Calculated properties

[r²SCAN] Ca₃Au [Pnma]: shear modulus = 10 GPa, E = 27 GPa
[r²SCAN+U] BaMg₂Sb₂ [P3̄m1]: shear modulus = 27 GPa, E = 67 GPa
[r²SCAN] Ti2Pd3Pt3 [P63/mmc]: shear modulus = 103 GPa, E = 270 GPa
[GGA-PBEsol] Sc₄Ag₃Zn [P4/mmm]: shear modulus = 38 GPa, E = 100 GPa
[r²SCAN] Hg₄SeS₃ [R3m]: shear modulus = 14 GPa, E = 39 GPa
[r²SCAN] BaZnAsF [P4/nmm]: shear modulus = 31 GPa, E = 79 GPa
[r²SCAN] Ti₅Ru₃ [P4/mmm]: shear modulus = 96 GPa, E = 247 GPa
[r²SCAN] stannite Cu2CdGeSe4 [I-42m]: shear modulus = 25 GPa, E = 66 GPa
[r²SCAN] Ca₄Rh₃ [C2/c]: shear modulus = 21 GPa, E = 56 GPa
[r²SCAN+rVV10] Ca₅CrN₅ [C2/m]: shear modulus = 34 GPa, E = 86 GPa
[r²SCAN] MnCoB [Fmmm]: shear modulus = 143 GPa, E = 346 GPa
[r²SCAN] LiZr2Rh3 [P4/mmm]: shear modulus = 53 GPa, E = 143 GPa
[r²SCAN] SbO(PO4) [P212121]: shear modulus = 59 GPa, E = 143 GPa
[r²SCAN] CaAgPO₄ [Cmcm]: shear modulus = 42 GPa, E = 112 GPa
[r²SCAN] Zr₂Al₃ [Fdd2]: shear modulus = 76 GPa, E = 187 GPa
[r²SCAN+rVV10] AgInSiTe₄ [I4̄]: shear modulus = 13 GPa, E = 34 GPa
[r²SCAN] Hf₅Al₃N [P6₃/mcm]: shear modulus = 91 GPa, E = 224 GPa
[r²SCAN] BN [F-43m]: shear modulus = 403 GPa, E = 901 GPa; vs experiment: shear modulus = 409 GPa (cubic), Young's modulus = 850 GPa (cubic, ceramic, 298 K)
[r²SCAN] CdSnSbP [Cc]: shear modulus = 25 GPa, E = 65 GPa
[r²SCAN] Sc₄Mg₃Zn [P4/mmm]: shear modulus = 32 GPa, E = 80 GPa
[r²SCAN+rVV10] La₄Sb₃S [R3̄m]: shear modulus = 36 GPa, E = 90 GPa
[r²SCAN] Sn₂GeSi [I4̄2d]: shear modulus = 39 GPa, E = 97 GPa
[r²SCAN+rVV10] BeCdGe₂P₄ [I4̄]: shear modulus = 51 GPa, E = 128 GPa
[r²SCAN] CaTe2O5 [P21/c]: shear modulus = 19 GPa, E = 47 GPa